First-principles data

Co₃GeSi₂Ti₃ (P6̄2m, no. 189), at 12 GPa by DFT (LDA) -> DOS near EF (about ±0.2 eV) 0.703 states/eV per atom
titanium carbide (P6₃/mmc, no. 194) by PBE+SOC -> DOS near EF (about ±0.2 eV) 0.119 states/eV per atom
ZrTaS3Te (P3m1) by PBE+D3(BJ) -> DOS near EF (about ±0.2 eV) 0.810 states/eV per atom
tantalum nitride (P6₃/mmc, no. 194) by WC -> DOS near EF (about ±0.2 eV) 0.254 states/eV per atom
GeSi3C4 (Pmm2), -3% biaxial strain in the (001) plane by LAK -> DOS near EF (about ±0.2 eV) 0.185 states/eV per atom
Ru₃W₂ (I4/mmm, no. 139) by DFT-r2SCAN -> DOS near EF (about ±0.2 eV) 0.830 states/eV per atom
CuNa₄Tl₃ (P4̄m2, no. 115) by DFT-PBEsol -> DOS near EF (about ±0.2 eV) 0.366 states/eV per atom
CsCl-type AgLi, +2% uniaxial strain along [110] by r2SCAN+D4 -> DOS near EF (about ±0.2 eV) 0.278 states/eV per atom, energy relative to the unstrained structure 0.958 meV per atom, uniaxial stress (tension positive) 0.984 GPa
Ag₂Cu₃NiSn₂ (Pm, no. 6), -1.2% biaxial strain in the (001) plane by DFT-PBE -> DOS near EF (about ±0.2 eV) 0.333 states/eV per atom, energy relative to the unstrained structure 1.770 meV per atom, mean in-plane stress (negative in compression) -1.412 GPa
Nb2AlC MAX phase (P63/mmc) by DFT-PBE -> DOS near EF (about ±0.2 eV) 0.410 states/eV per atom
As₂Cd₃I₂Mn (P3m1, no. 156), -1% uniaxial strain along [1-100] by DFT-PBE (remark: doubtful) -> DOS near EF (about ±0.2 eV) 0.082 states/eV per atom, spin polarization P close to the Fermi level -39.56 %
AsBrV, ultrathin sheet, on the lattice of TaAsBr by DFT-PBE -> DOS near EF (about ±0.2 eV) 1.040 states/eV per atom, spin polarization P close to the Fermi level -18.20 %, largest atomic spin magnetic moment 0.174 μ_B
BiK₂O₆Ta (P4/mmm, no. 123) by DFT-PBEsol (remark: doubtful) -> DOS near EF (about ±0.2 eV) 0.150 states/eV per atom
Ni3CuIn2 (P-6m2), at 12 GPa by DFT-PBEsol -> DOS near EF (about ±0.2 eV) 0.485 states/eV per atom
GeNiPtSi (P2₁, no. 4), -2.25% uniaxial strain along [100] by DFT-PBEsol -> DOS near EF (about ±0.2 eV) 0.444 states/eV per atom
ferrous chloride, ultrathin sheet by DFT-PBEsol -> DOS near EF (about ±0.2 eV) 0.725 states/eV per atom, spin polarization P close to the Fermi level -100 %, largest atomic spin magnetic moment 3.494 μ_B